Relaxed structures from a DFT study of a free-standing 1.16 nm thick (101) film of Al3Hf (I4/mmm); D022 structure, 13 atomic layers, both faces Al-terminated and cut 0.90 Å above the next Al layer

They can include metastable forms, forms that only their symmetry keeps from distorting, and reference structures, such as a clean host or a free molecule. Many lattices were held, and may come from another functional.

A film (10 Al and 3 Hf atoms), relaxed in PBEsol:
13
Lattice="3.919 0 0 1.9595 4.839 0 0 0 25.7" pbc="T T F"
Al 1.959 4.58 7.645
Al 1.959 1.257 8.433
Hf 3.919 3.196 9.203
Al 3.919 0.37 10.232
Al 1.959 2.427 11.053
Al 3.919 4.396 11.95
Hf 3.919 1.587 12.85
Al 1.959 3.617 13.75
Al 1.959 0.747 14.647
Al 3.919 2.804 15.468
Hf 1.959 4.817 16.497
Al 1.959 1.917 17.267
Al 3.919 3.433 18.055

A film (10 Al and 3 Hf atoms), relaxed in r2SCAN:
13
Lattice="3.919 0 0 1.9595 4.839 0 0 0 25.7" pbc="T T F"
Al 1.959 4.629 7.642
Al 1.959 1.243 8.454
Hf 3.919 3.19 9.185
Al 3.919 0.362 10.234
Al 1.959 2.431 11.053
Al 3.919 4.394 11.948
Hf 3.919 1.587 12.85
Al 1.959 3.619 13.752
Al 1.959 0.743 14.647
Al 3.919 2.812 15.466
Hf 1.959 4.823 16.515
Al 1.959 1.931 17.246
Al 3.919 3.384 18.058
